{"formula": "scandium gallium nitride Sc₄GaN₅", "sg": "Immm", "xc": "OFR2", "remark": "doubtful: it includes the strain energy of another functional's geometry", "enthalpy of formation [eV per atom]": -1.75}
{"formula": "vanadium molybdenum nitride VMo₂N₃", "sg": "R32", "xc": "vdW-DF-cx", "remark": "doubtful: it includes the strain energy of another functional's geometry", "enthalpy of formation [eV per atom]": -1.10}
{"formula": "AgSbSn₂", "sg": "P4/mmm", "xc": "r2SCAN+SOC", "enthalpy of formation [eV per atom]": 0.25}
{"formula": "Ca₂MgNAs", "sg": "P4/mmm", "xc": "PET-OMat-S (machine-learned potential)", "enthalpy of formation [eV per atom]": -0.99}
{"formula": "MgCd₃SeS₃", "sg": "Amm2", "xc": "BEEF-vdW", "enthalpy of formation [eV per atom]": -0.86}
{"formula": "K₃Rh₃TeSe₅", "sg": "Cm", "xc": "rev-vdW-DF2", "remark": "doubtful: it includes the strain energy of another functional's geometry", "enthalpy of formation [eV per atom]": -0.64}
{"formula": "scandium titanium sulfide ScTiS", "sg": "P4/nmm", "xc": "SevenNet-0 (machine-learned potential)", "enthalpy of formation [eV per atom]": -1.27}
{"formula": "In₂PBi", "sg": "I4̄2d", "xc": "DFT-PBEsol", "enthalpy of formation [eV per atom]": -0.04}
{"formula": "AuSi2P3", "sg": "Imm2", "xc": "DFT-HSE06", "remark": "doubtful: it includes the strain energy of another functional's geometry", "enthalpy of formation [eV per atom]": -0.17}
{"formula": "Ti-W-Ru compound TiW₂Ru", "sg": "Immm", "xc": "AM05", "enthalpy of formation [eV per atom]": -0.17}
{"formula": "Zr₂CO", "sg": "Pmma", "xc": "BEEF-vdW", "enthalpy of formation [eV per atom]": -1.73}
{"formula": "CaYNO", "sg": "P4/mmm", "xc": "SevenNet-0 (machine-learned potential)", "enthalpy of formation [eV per atom]": -2.29}
{"formula": "Cs₂Rb₂BeAsP", "sg": "R3m", "xc": "PET-OMAD-S (machine-learned potential)", "enthalpy of formation [eV per atom]": -0.36}
{"formula": "gold aluminum sulfide AuAlS₂", "sg": "Pccm", "xc": "rev-vdW-DF2", "enthalpy of formation [eV per atom]": -0.78}
{"formula": "Ba₄Si₂Se₃S₅", "sg": "P1", "xc": "DFT-r2SCAN", "enthalpy of formation [eV per atom]": -1.82}
{"formula": "In₂Al₂PSbAs₂", "sg": "Pm", "xc": "MS1", "enthalpy of formation [eV per atom]": -0.34}
{"formula": "lithium tin nitride LiSnN", "sg": "P6₃mc", "xc": "vdW-DF3-opt1", "enthalpy of formation [eV per atom]": -0.34}
{"formula": "SrMgAg₂AlIn", "sg": "C2/m", "xc": "DFT-r2SCAN", "enthalpy of formation [eV per atom]": -0.28}
{"formula": "CaZnPH", "sg": "R3̄m", "xc": "DFT (LDA)", "remark": "doubtful: it includes the strain energy of another functional's geometry", "enthalpy of formation [eV per atom]": -0.80}
{"formula": "TlIn₃H₄Te₄", "sg": "P1", "xc": "HSE06+D3(BJ)", "enthalpy of formation [eV per atom]": -0.16}
{"formula": "mercury scandium gold silicide HgScAu₂Si₂", "sg": "P6̄m2", "xc": "DFT (LDA)", "enthalpy of formation [eV per atom]": -0.41}
{"formula": "indium nickel fluoride InNiF₆", "sg": "R3̄", "xc": "DFT-PBEsol", "remark": "doubtful", "enthalpy of formation [eV per atom]": -1.99}
{"formula": "Rb₃ClBr₂", "sg": "P3̄m1", "xc": "DFT-r2SCAN", "enthalpy of formation [eV per atom]": -2.13}
{"formula": "TaRuN", "sg": "P4/nmm", "xc": "DFT (LDA)", "enthalpy of formation [eV per atom]": -0.83}
{"formula": "lithium zirconium rhodium germanide LiZrRhGe", "sg": "F4̄3m", "xc": "RPA@r2SCAN", "enthalpy of formation [eV per atom]": -0.78}
{"formula": "manganese copper phosphide MnCuP₄", "sg": "P2/m", "xc": "AM05", "remark": "doubtful: it includes the strain energy of another functional's geometry", "enthalpy of formation [eV per atom]": -0.30}
{"formula": "potassium hafnium niobium oxide K₂HfNbO₆", "sg": "Fm3̄m", "xc": "DFT (LDA)", "enthalpy of formation [eV per atom]": -2.89}
{"formula": "MgHg5S2Te4", "sg": "P3m1", "xc": "DFT (LDA)", "remark": "doubtful: it includes the strain energy of another functional's geometry", "enthalpy of formation [eV per atom]": -0.25}
{"formula": "KRb3Sr4Bi4", "sg": "I4mm", "xc": "PBEsol+D3(BJ)", "remark": "doubtful: it includes the strain energy of another functional's geometry", "enthalpy of formation [eV per atom]": -0.66}
{"formula": "Rb₂GeF₂Cl₄", "sg": "C2/m", "xc": "DFT-r2SCAN", "enthalpy of formation [eV per atom]": -2.07}
{"formula": "cesium sodium chloride CsNa₄Cl₅", "sg": "Immm", "xc": "PET-OMat-S (machine-learned potential)", "enthalpy of formation [eV per atom]": -1.92}
{"formula": "Ru-Ni-Al compound RuNi₂Al₃", "sg": "P3̄m1", "xc": "DFT-r2SCAN", "enthalpy of formation [eV per atom]": -0.69}